Computed values

Task: estimate the DD-r2SCAN + one-dimensional multiphonon theory with HSE06 coupling result for a Ti-on-Hf substitution neighboring a missing O atom in monoclinic hafnium oxide (O site type: 3 × Hf at mean 2.08 Å, spin polarization 1 μB at q = +1 and 2 μB at q = 0) (remark: a real capture probably passes through an excited state; such values missed their lab check badly, and real capture can be far faster).
Answer: direct multiphonon capture cross-section at 300 K (electron capture at charge +1) 1.3e-15 cm²